When NiAl₂In (space group P2/m, #10) ((001)-plane biaxial strain: +2.4%) is calculated with GGA-PBE (remark: doubtful), the energy relative to the unstrained cell is 7.743 meV/atom. When an ultrathin sheet of WSeTe (both in-plane lattice constants changed by +0.8%) is calculated with GGA-PBE, the mean distance to the nearest neighbour is 2.626 Å, the height between the outermost atoms is 3.478 Å, the shortest distance from Te to its first shell of neighbours is 2.733 Å and the longest distance from Te to its first shell of neighbours is 2.733 Å. When Sc3YIn2N6 (space group C2/m) is calculated with LDA, the hole mass (harmonic mean over directions) is 0.517 m_e. When Ba₂TiPbO₆ (space group P4/mmm, #123) is calculated with GGA-PBE, the calculated band gap is 0.89 eV.